Calculated properties

r2SCAN meta-GGA gives a Li₂BaSrP₂(0001) slab (P3̄m1) a specific surface energy of 0.76 J/m^2.
r2SCAN meta-GGA gives RbGdO₂ (R3̄m) a maximum local magnetic moment of 6.87 Bohr magnetons, a J_s of 0.00 T and an energy of the lowest non-ferromagnetic order relative to the ferromagnetic state of -4 meV per magnetic atom.
r2SCAN meta-GGA predicts that V₃Pt₄ (Amm2) has a G-modulus of 103 GPa and an E of 267 GPa.
HSE06 hybrid DFT gives Ni6Al2O9 (P-31m) a net magnetic moment μ of 0.00 μ_B/atom.
r2SCAN meta-GGA predicts that BaMg₃₀B₄₂ (P6̄2m) has a mean atomic volume of 12.2 Å³/atom.
r2SCAN meta-GGA predicts that a Lu₃Bi₁₃O₂₄(011̄2) slab (R3) has a specific surface energy of 0.55 J/m^2.
r²SCAN+rVV10 gives SnGeClF₃ (Aem2) a formation energy of -2.01 eV per atom.
r²SCAN+rVV10 predicts that Na₇CaSi₈O₇N₉ (P1) has a mean atomic volume of 11.6 Å³/atom.
r2SCAN meta-GGA gives the (001) surface of MoRuB8 (Pmma) (slab: large) a r2SCAN-calculated adsorption energy E_ads for H₂O of -0.58 eV, a r2SCAN-calculated adsorption energy E_ads for NH₃ of -1.19 eV and a r²SCAN relative adsorption energy ΔΔE_ads(H₂O − NH₃) of 0.61 eV.
HSE06 hybrid DFT predicts that Na₃ScGe₂Se₆ (P3̄1c) has a calculated E_gap of 2.72 eV.
DD-r²SCANH predicts that KNaF₂ (P6₃/mmc) has a calculated E_gap of 12.30 eV.
r2SCAN meta-GGA predicts that FeAl4 (C2/c) has an average vacancy-set energy of 1.30 eV.
r2SCAN meta-GGA predicts that the (101) surface of Li2Ta5Ru3Ir3Al2Sn3 (C2) has a specific surface energy of 2.22 J/m^2.
r2SCAN meta-GGA predicts that Mg2Sn3O8 (P4332) has a formation energy of -2.16 eV per atom.
r2SCAN meta-GGA predicts that TbHSe (P6̄m2) has a mean atomic volume of 16.8 Å³/atom.
r²SCAN+rVV10 predicts that CaGeAs (Cmcm) has an incompressibility of 50 GPa.